According to r2SCAN, interstitial Si in 3C-SiC [F-43m] (3C polytype, charge +3, Td symmetry) has a mean separation of the defect's silicon atom from 4 neighbouring carbon atoms of 1.830 Å and a total magnetic moment (spin contribution) of 1 Bohr magnetons.